freestanding MoS<sub>2</sub> monolayer with adsorbed Br<sub>2</sub>, coverage 0.72 × 10¹⁴ cm⁻², molecular state
functional: r²SCAN+rVV10
d<sub>min</sub>(Br_ads-S_surf): 2.75 angstrom
largest change in d(Br–Br) from the free to the adsorbed molecule: 0.064 angstrom